Calculated properties

Q: What does PBEsol on rescaled r2SCAN geometries give for the H–vacancy complex in osmium (Os) (space group P63/mmc) (remark: not checked against measurements)?
A: The base-10 logarithm of the number of vacancies per host atom needed to bind half of the hydrogen atoms at 100 °C is -12.8, the base-10 logarithm of the number of vacancies per host atom needed to bind half of the hydrogen atoms at 400 °C is -7.2 and the base-10 logarithm of the number of vacancies per host atom needed to bind half of the hydrogen atoms at 800 °C is -4.6.